Calculated properties

r2SCAN run on orthorhombic Fe₄Pd₃Pt₂ (space group #44) finished: calculated VBM–CBM gap = 0.00 eV
RS-DDH run on hexagonal CaMgPH (space group #186) finished: calculated VBM–CBM gap = 2.13 eV
HSE06 run on monoclinic K₄NiO₄ (space group #12), opposite spins on successive (110) layers finished: calculated VBM–CBM gap = 1.56 eV
r2SCAN run on orthorhombic ordered Mg₀.₂₅Zn₀.₇₅S₀.₂₅Te₀.₇₅ (space group #38), uniaxially strained by +2% along [100], zero transverse strain finished: calculated VBM–CBM gap = 0.96 eV
HSE06 run on Ag2TiSSe2 (space group Cmc21) finished: calculated VBM–CBM gap = 1.18 eV
HISS run on monoclinic Ru₄Rh₂NiAl₇ (space group #12), at p = 3 GPa finished: calculated VBM–CBM gap = 0.00 eV
HSE06 run on RbNaAg2Se2 (space group C2/m) finished: calculated VBM–CBM gap = 2.76 eV
sX-LDA run on monoclinic AgAlSe₂O₈ (space group #12), at p = 2 GPa finished: calculated VBM–CBM gap = 4.55 eV